Simulation summary

With HSE06 ΔSCF on r²SCAN+rVV10 geometries, we obtain for an F atom (bonded to S; one of 5 alike) of intact adsorbed SF6 on bare monoclinic HfO2(001) (coverage 0.95 per nm²) (remark: not checked against measurements; the surface is metastable, as it has a lower form; less sure, as electrons probably drifted into a level that the hole pulls down) a core-level F 1s binding-energy shift (relative to F bonded to S in gaseous SF6) of -0.25 eV.